Simulation summary

YCu3Al4O12 in Im-3 was studied in B3LYP, where its ΔE_f equals -2.35 eV/atom.
A (100) slab of Y2Zr2O7 (yttrium zirconate) in Ama2 (against: InP) was studied in band alignment (HSE06, as a correction to r2SCAN) (remark: a learned potential puts a cut that couldn't be used 0.29 J/m² lower), where its HSE06 CBO vs. InP equals 2.99 eV, its E_v(InP) − E_v at the HSE06 level equals 0.93 eV and its limiting band-offset barrier for carriers from InP at the most stable face (HSE06) equals 0.93 eV.
Within r2SCAN+rVV10, Rb3Na2CuSb2 in R-3m is found to have a ρ of 3.90 g/cc, a ΔE vs. competing phases of 16 meV/atom and an E_coh per atom of 2.28 eV/atom.
Within r2SCANh, V2RuOs2Te in I4/mmm is found to have a theoretical energy band gap of 0.00 eV.